Simulation summary

substitutional Al_Ti in a TiN(111)/o-Hf0.5Zr0.5O2/TiN(111) stack, first atomic layer on the electrode side of interface 1, site bound to 3 N, 1 O and 1 Zr, 6.3×10¹³ defects/cm²
functional: r2SCAN
remark: one site in one model; includes another atom's leaving its site; not checked against measurements
E_f at the electrode Fermi level, relative to fcc Al and hcp Ti: 1.22 eV

Ti vacancy in a stack of monoclinic HfO2(010) between TiN(001) electrodes, interface 1, electrode-side interfacial plane, coordination 5 N + 1 O, 9.4×10^13 cm^-2
functional: PBEsol
remark: one site in one model; not checked against measurements
formation energy at the electrode's Fermi level (against hcp Ti): 4.72 eV

oxygen vacancy in a metal-insulator-metal structure with amorphous HfO2 and Pt(111) electrodes, d = 2.1 Å from the electrode's outermost plane, interface 2, 2 Hf + 1 Pt coordination, 9.9×10¹³ cm^-2
functional: LAK
remark: one site in one model; run without spin; not checked against measurements
defect formation energy, E_F set by the metal electrode, μ from the total energy of the O2 molecule: 1.61 eV
O scavenging energy with the electrode interior taking up this site's O interstitially (negative = energy gain): 2.58 eV
O transfer energy from this site to the nearer interface (negative = favourable): 0.15 eV

N vacancy in a TiN(001)–a-SiO2–TiN(001) sandwich containing 1.7 surplus O atoms per nm², N = 8.6×10¹³ cm⁻², inside the electrode at 4.2 Å from interface 1, first shell of 6 Ti
functional: LAK
remark: one site in one model; not checked against measurements
defect formation energy, E_F set by the metal electrode, μ from the total energy of the N2 molecule: 2.97 eV

N-substituted O site in an a-HfO2 stack with TaN(001) electrodes on both sides and 4.8 more O per square nanometre, d = 2.1 Å from the electrode's outermost plane, interface 1, 2 Hf + 1 Ta coordination, 8.0×10¹³ cm^-2
functional: r2SCAN
remark: one site in one model; includes a wider rearrangement of the stack; not checked against measurements
defect formation energy for electrons exchanged with the electrode Fermi level, with respect to N2 and O2 molecules: 3.00 eV

V_N in a stack of (010) m-ZrO2 between (001) TiN electrodes, N = 9.2×10¹³ cm⁻², inside the electrode at 4.2 Å from interface 1, first shell of 6 Ti
functional: r2SCAN
remark: one site in one model; not checked against measurements
defect formation energy, E_F set by the metal electrode, μ from the total energy of the N2 molecule: 2.76 eV

Cl-substituted O site in an a-Al2O3 stack with TaN(001) electrodes on both sides and 4.8 more O per square nanometre, d = 2.0 Å from the electrode's outermost plane, interface 1, 2 Al + 1 Ta coordination, 8.0×10¹³ cm^-2
functional: HSE06
remark: one site in one model; not checked against measurements
defect formation energy for electrons exchanged with the electrode Fermi level, with respect to Cl2 and O2 molecules: 3.56 eV

O_i in a stack of amorphous SiO2 between Mo(110) electrodes at 1.8 excess O per square nanometre, 1.2 Å from the outermost atomic plane of the electrode at interface 1, 8.9×10¹³ cm⁻²
functional: LAK
remark: one site in one model; not checked against measurements
defect formation energy, E_F set by the metal electrode, μ from the total energy of the O2 molecule: -4.07 eV